Si-centred dangling bond with three O neighbours near the interface between nitrided SiO2 and Si0.75Ge0.25(110) strained to Si, 6.1 Å into the amorphous SiO2 from interface 1, total charge 0, reaction: Si• + HF → Si-F + H by LC-ωPBE (remark: one path at one site in one model; the released atom ends up bonded, not free; not checked against measurements) -> apparent reaction barrier measured from the isolated neutral dangling bond and gaseous HF 0.80 eV, final-state energy, EFS, with the bare neutral dangling bond and HF in the gas phase as the energy zero -1.82 eV
Ga DB backed by three N atoms near the interface of SiO2 with the polar faces of Al0.25Ga0.75N, 0.6 Å into the Al0.25Ga0.75N from interface 1, the metal face, (0001), of Al0.25Ga0.75N against SiO2, total charge 0, reaction: among the atoms of Ga• + HF, a step that breaks F-H and forms Al-F and O-H by RPBE (remark: one path at one site in one model; a more direct path may be much lower; an end point may not be fully relaxed; a doubtful saddle; no saddle lies above both ends; more than one step, with one saddle converged; not checked against measurements) -> apparent reaction barrier measured from the isolated neutral dangling bond and gaseous HF -0.13 eV
SiO2 on Si0.5Ge0.5(001) strained to Si, Si dangling bond (backed by two Si and one Ge, a centre of the Pb family) near the interface, 0.9 Å into the Si0.5Ge0.5 from interface 1, total charge 0, reaction: Si• + HF → Si-F + H by r2SCAN+rVV10 (remark: one path at one site in one model; the released atom ends up bonded, not free; an end point may not be fully relaxed; more than one step, with one saddle converged; not checked against measurements) -> apparent reaction barrier measured from the isolated neutral dangling bond and gaseous HF 0.85 eV